With DFT-LDA, we obtain for a 2D sheet of VSe2 (P-3m1) (1L) (remark: not the ground state) a DOS within ~0.2 eV of EF of 0.838 states/eV per atom, a spin polarisation of the electronic states near the Fermi level of -4.21 % and a largest on-site spin moment of 0.115 Bohr magnetons.
Calculations on a neutral vacant lithium site (next to 6 Li, 3 N and 1 O) in Li16Nb2N8O (R-3) (27-atom simulation cell) with DFT (PBE) yield a cell spin magnetic moment of 1 Bohr magnetons and a largest on-site spin moment of 0.154 Bohr magnetons.
With DFT (PBE), we obtain for BaPbS2O8 (Pmc21) a volume of 14.7 Å3/atom.
With r2SCAN meta-GGA, we obtain for nickel-site copper in PdNiGeSi (P21) (1 of 8 replaced) a DOS within ~0.4 eV of EF of 0.335 states/eV per atom.
Calculations on Co2NiCu (I4/mmm) with SevenNet-l3i5 (machine-learned potential) yield a formation energy of 0.05 eV per atom.
With PBE+rVV10L, we obtain for a 2D sheet of NbWS2Se2 (Cm) (layer count 2) a DOS within ~0.2 eV of EF of 0.539 states/eV per atom.
Calculations on the (001) PdSb2 surface (C2/c) (15.0 Å thin film) with MACE-MPA-0 (machine-learned potential) yield a surface energy σ of 0.57 J m-2.
With DFT-LDA, we obtain for the (100) Ti4CN surface (I-4m2) (8.3 Å thin film) a DOS within ~0.2 eV of EF of 0.562 states/eV per atom.
Calculations on phosphorus-site arsenic (next to 3 Ga and 1 In) in InGa2P3 (Cm) (-3.6% biaxial strain in the (11-20) plane (cubic {110}), 1 in 12 substituted) with DFT (PBE) yield a calculated largest Eg near the Fermi energy of 0.717 eV and a calculated energy gap between occupied and unoccupied states of 0.717 eV.
Calculations on the (001) NaBiO2 surface (C2/c) (7.2 Å thin film) with revPBE yield an electron affinity χ of 2.71 eV.
Calculations on a 2D sheet of ordered InSbTe2.5Se0.5 with PET-OMat-S (machine-learned potential) yield a formation energy of -0.22 eV per atom.
With RPBE, we obtain for ZrTiN (Pmn21) a DOS within ~0.2 eV of EF of 0.506 states/eV per atom.
With PET-OMat-S (machine-learned potential), we obtain for the (100) IrPtSi2 surface (Pmn21) (3.5 Å thin film) a surface energy σ of 1.35 J m-2.
Calculations on P substituting for S (next to 3 Mo) in TaMoS2Te2 (P3m1) (1 in 8) with PBE+D3(BJ) yield an average nearest-neighbor distance at the 3-coordinate dopant site of 2.418 Å.
With DFT (PBEsol), we obtain for the (10-10) CaGe2 surface (P63mc) (10.4 Å thin film) a calculated band-gap energy of 0.00 eV.
With PET-OMat-S (machine-learned potential), we obtain for ordered Al0.75Ga0.25Sb (P-43m) a volume of 30.2 Å3/atom.